## orthorhombic Sr6SiGeO2 in Imm2, under 1.5 GPa
revPBE0 results
average volume per atom: 25.3 Å3/atom